Computed values

formula	symmetry	case	method	remark	result
reaction TaCp(CO)4(g) + 3/2 [AlI3]2(g) + 5 H2(g) → Al3Ta(s) + CpH(g) + 4 CO(g) + 9 HI(g)	-	-	ωB97M-V with measured sublimation enthalpies and rev-vdW-DF2's formation energy of the solid	this method missed its lab check	ΔrH(298 K) 10.80 eV
an extra Al atom in amorphous Mo2C	-	relaxed from the largest voids, mean over sites	r2SCAN	this method missed its lab check; a learned potential made the glass; some hops end in hardly any well; other atoms move most in some hops; single hops understate the barrier to diffusion	lowest barrier for a single hop 1.69 eV; dissolution energy at the saddle point of the lowest-barrier hop, relative to bulk Al 2.54 eV
electron-induced loss of a singly charged bromine cation from gas-phase SiF2Br leaving neutral SiF2 and 2 free electrons	-	-	CCSD(T)//ωB97X-D3(BJ)	not checked against measurements	thermochemical threshold at 0 K 13.52 eV
β-Si3N4	-	N lattice site, Wyckoff 6h	HSE06	-	smallest eigenvalue of the on-site force-constant matrix of N 9.1 eV/Å²; intermediate principal value of the onsite force-constant tensor Φii of the nitrogen atom 35.9 eV/Å²; maximum principal value of the onsite force-constant tensor Φii of the nitrogen atom 42.2 eV/Å²
Ti-doped polar orthorhombic Hf0.5Zr0.5O2 (Pca2₁) with Ti on 6.25% of cation sites	-	(001) growth plane, -1% biaxial strain, disorder represented by a single quasi-random Hf15Zr15Ti2O64 supercell	r²SCAN+rVV10	-	cell volume normalized per cation site 32.75 Å³; mean displacement of the anions along the polar axis from the cubic fluorite positions 0.295 angstrom; mean in-plane stress (tensile positive) -4.7 GPa
the MnP-type NiSi(010) / 3.5 C atoms per nm² / MnP-type NiSi(010) junction	-	listed from the bottom up, close-packed rows parallel	RPBE	the same calculation in r2SCAN missed its lab check; an idealized interface; the parted faces rebuild	minimum work of separation 2.75 J/m²
monoclinic InGaZnO4	P2/m	N_O-F_O associate, row-ordered Ga/Zn, charge state 0, at two O sites, one coordinated by 2 Ga (1.88–2.15 Å) and 2 Zn (1.97 Å), the other by 2 Ga (1.89–1.90 Å) and 2 Zn (1.99–2.34 Å)	r2SCAN	-	Zn Bader charge (one atom, 2.8 Å from the defect center) 1.35 e; Ga Bader charge (one atom, 2.9 Å from the defect center) 1.83 e; O Bader charge (one atom, 3.0 Å from the defect center) -1.31 e; Zn Bader charge (one atom, 3.0 Å from the defect center) 1.26 e; O Bader charge (one atom, 3.2 Å from the defect center) -1.27 e; O Bader charge (one atom, 3.8 Å from the defect center) -1.30 e
C2H4 adsorbed on Si(111) with monolayer CH3 termination of the top Si atoms	-	adsorbed as the whole molecule, 0.87 per square nanometre	rev-vdW-DF2//r²SCAN+rVV10	not checked against measurements; at best metastable, as a reacted form is lower in r2SCAN+rVV10	adsorption energy E_ads (negative = exothermic) -0.14 eV
Mo(NH3)Cl2* dissociation to Mo(NH3)Cl* and Cl* on the Mo/N termination of β-Mo2N(001)	-	-	rev-vdW-DF2	this method missed its lab check	forward barrier Ea,fwd, referenced to the adsorbed reactant 0.45 eV
the reaction CH3CHCH2* → CH2CHCH2* + H* on Ir(211) precovered with 3.7 O per nm²	-	1.09 nm² cell	rev-vdW-DF2	this method missed its lab check on clean surfaces' barriers; the barrier may be too high, as the path starts above the reactants' lowest state	forward barrier Ea,fwd, referenced to the adsorbed reactant 0.50 eV; reverse reaction barrier with respect to separately adsorbed products 0.81 eV; difference in gas-referenced transition-state energy between the covered and clean surfaces (covered − clean) 1.02 eV
amorphous indium-gallium oxide (1:1 In:Ga)	-	O atom (bonded to 3 In; 3.16 Å from the defect) at an O vacancy holding one H (charge -1; as H on metal; the missing O was bonded to 1 In and 2 Ga; nearest metals Ga at 1.9 Å, Ga at 2.1 Å, In at 2.2 Å, In at 3.5 Å and Ga at 3.7 Å)	LAK on r²SCAN geometries	such values missed their lab check; a learned potential made the glass; metals trap two of the electrons, and in HSE06 such forms are almost never as stable as charge +1	oxygen-17 quadrupolar coupling C_Q 4.24 MHz
hydroxylated α-cristobalite SiO2(101) with 4.9 single silanols per nm²	-	reaction Hf-O-H* + SiCl4 → Hf-O-SiCl3* + HCl (next cycle's ligand exchange; following O-H* + HfCl4 → O-HfCl3* + HCl and then O-HfCl3* + H2O → O-HfCl2(OH)* + HCl and then O-HfCl2(OH)* + H2O → O-HfCl(OH)2* + HCl and then O-HfCl(OH)2* + H2O → O-Hf(OH)3* + HCl; the grafted Hf is bonded to one O and one OH of the surface), in-plane supercell area 1.63 nm²	r²SCAN+rVV10	-	length of the newly formed Si-O bond in the product 1.59 angstrom; length of the newly formed H-O bond in the product 0.97 angstrom
a free-standing (001) film of 2 cation layers cut from tetragonal (P42/nmc) HfO2	-	indexed on a 3.6 × 3.6 × 5.2 Å cell, in-plane lattice relaxed, with areas as cut, bare, held to its symmetry	HSE06 on r²SCAN+rVV10 geometries	this method missed its lab check; keeps its phase only while its symmetry is held; the k-mesh can miss a band edge	IP (bulk VBM, average of both sides) 8.85 eV
Mg atom at the [1-210]-axis symmetric tilt grain boundary on the (10-11) plane of hcp Ru	-	Γ = 1/0.66 atoms/nm²	r2SCAN	not checked against measurements	solute energy at the most stable free-surface site on either side of the fracture, relative to substitutional solution in bulk Ru (negative = segregates) -1.88 eV
the first intermediate in the aqueous cleavage of the Si-N bond of Si(NH2)2F-NHSiH3 (a cluster model of silicon nitride) by acid hydrolysis with H3O⁺	-	6 further explicit waters, etchant at 1 mol/L, associative path; at this point: adduct	ωB97M-V/SMD//B3LYP-D4	-	Si-N WBO (bond to leaving group) 0.79; IAO charge on the central Si atom 1.82 e; charge of the departing N atom in the intrinsic atomic orbital basis -1.18 e; WBI of the newly formed Si–O bond 0.56
Al2O3	-	PKA on the O sublattice, corundum lattice, primary knock-on atom with 4 bonds to Al, 190-atom simulation cell at 0 K, initial velocity along [1 -0.64 -0.36 -0.5], 54° off the direction of a bond partner, impact parameter 0.7 Å for the O atom 2.6 Å ahead, one run at a recoil energy of 32.6 eV	PBEsol on r²SCAN geometries	not checked against measurements	max. PE over trajectory frames (perfect lattice taken as zero) 24.41 eV
AB-type thermal ALD of Rh on Rh(111) (A = [RhCl(PF3)2]2, B = H2)	-	doses: 10 Pa for 2 s then 100 Pa for 10 s, with 5 s purges	a mean-field microkinetic model on optB88-vdW//rev-vdW-DF2 (worse than guessing on published processes)	this model missed its lab check	minimum temperature of the ALD window, scanned from 50 to 400 °C 100 °C; upper bound of the ALD temperature window, 50–400 °C scan 400 °C
gas-phase reaction MoOCl → MoCl + O	-	-	CCSD(T)//PBE0-D3(BJ)	not checked against measurements	molar enthalpy of reaction at 298 K 612.8 kJ/mol
the gas-phase reaction SeMe(NEtMe) → SeMe + NEtMe	-	-	a collision-limit estimate on r²SCAN-D4//PBE0-D3(BJ)	not checked against measurements	log10 k∞ (s⁻¹), upper bound, 200 °C -0.6; log10 k∞ (s⁻¹), upper bound, 300 °C 2.8; log10 k∞ (s⁻¹), upper bound, 400 °C 5.2
Mo((CH3)3CN)2(CH3NCH2)(N(CH3)2) adsorbed on Si-terminated tetragonal MoSi2(112)	-	-	rev-vdW-DF2	this method missed its lab check	formation energy relative to Mo(s), CH4(g), NH3(g) and H2(g) 8.00 eV
the gas-phase reaction Cu(iPrCp) → Cu + iPrCp	-	-	PBE0-D3(BJ)	-	shortest Cu-C bond length to the leaving ligand in the reactant 2.148 angstrom; longest Cu–C distance to the leaving group in the reactant 2.166 angstrom; total Mayer-Wiberg bond order to the leaving ligand 0.66; QTAIM charge of the leaving ligand in the reactant -0.54 e; electronic bond dissociation energy without fragment relaxation 226 kJ/mol
TS3 of the aqueous Si(NH2)F2-N(SiH3)2 + H2O reaction assisted by H3PO4 (Si–N cleavage, cluster model of SiN_x)	-	3 further explicit waters, etchant at 1 mol/L, associative path; at this point: Si-O forms	B3LYP-D4/C-PCM	-	Si(central)–N(leaving) bond length 1.749 angstrom; imaginary frequency (absolute value) 86 cm^-1; d(Si–O) of the forming bond 2.826 angstrom; forming bond–leaving group bond angle 81 °
clean W(110)	-	bis(ethylbenzene)molybdenum adsorbed on a full inhibitor layer of butylphosphonic acid (bound by BuPO3H2 → PC4H10O3* + ½ H2; 5.4 per nm²), in-plane cell area 1.48 nm²	r²SCAN+rVV10	-	shortest distance from the molecule's H to an inhibitor's C 2.59 angstrom; z-position of the precursor Mo relative to the top heavy atom of the undisturbed layer 3.1 angstrom; Bader net charge of the adsorbate 0.01 e
rutile-type TiO2 with 1 Ge substituted for Ti per 8 formula units	-	P1 phase, epitaxially strained in the (101) plane to match MoO2, axes of the ideal rutile parent cell	PBEsol	not checked against measurements	cell length a 4.643 angstrom; unit-cell edge length b 4.846 angstrom; lattice parameter c 2.905 angstrom; volume per f.u. 32.64 Å³; max(abs(α − 90°), abs(β − 90°), abs(γ − 90°)) 2.6 °